Calculated properties

| Formula | Symmetry | System | Theory | Average volume per atom [Å^3/atom] |
|---|---|---|---|---|
| Ni3Cu5 | P2/m | +1.5% biaxial strain in the (010) plane | GGA-PBE | 11.7 |